Simulation summary

compound & case & functional & remark & decadic logarithm of the overall unimolecular decomposition rate by single-step reactions, in s⁻¹, at 100 °C & decadic logarithm of the overall unimolecular decomposition rate by single-step reactions, in s⁻¹, at 200 °C & decadic logarithm of the overall unimolecular decomposition rate by single-step reactions, in s⁻¹, at 300 °C & decadic logarithm of the overall unimolecular decomposition rate by single-step reactions, in s⁻¹, at 400 °C & temperature where the summed rate of all one-step unimolecular decomposition channels equals 0.01 s⁻¹ [°C] \\
\hline
gaseous Al(CH3CH(CH2)CH3)2(CH3O) & at 10 Pa with 100 Pa N$_2$ as the bath gas & unimolecular rate theory on CCSD(T)//PBE0-D3(BJ) & the same calculation in ωB97M-V missed its lab check on main-group rates & -10.5 & -5.5 & -2.3 & 0.0 & 310 \\